A surface Al atom (bonded to 3 O, and to N of the adsorbate; 0.4 Å above the adsorbate-free surface's top heavy atom; Al-O 1.73 to 1.75 Å, Al-adsorbate N 1.94 Å) beside intact adsorbed Ta(NMe2)5 on pristine (0001) facet of α-phase Al2O3 (coverage 0.73 per nm²) was studied in r2SCAN ΔSCF on r2SCAN+rVV10 geometries (remark: its lab check passed, but had no case like this; partly dissociated, with a bond stretched by over 18%; its calibration, in a metal, may not carry over; at best metastable, as a reacted form is lower), where its Al 2p3/2 core-level binding energy (CLBE, from the surface's pre-adsorption vacuum level, aligned to one measured peak) equals 77.63 eV. An Al atom (bonded to 3 Cl, and to 2 N of the surface) of intact adsorbed AlCl3 on NH2/NH-terminated β-Si3N4(10-10) with 4.5 NH2 nm⁻² and 4.5 NH nm⁻² (coverage 0.76 per nm²) was studied in HSE06 ΔSCF on r2SCAN+rVV10 geometries (remark: its lab check passed, but had no case like this; its calibration, in a metal, may not carry over), where its Al 2p3/2 core-level binding energy (CLBE, from the surface's pre-adsorption vacuum level, aligned to one measured peak) equals 78.76 eV.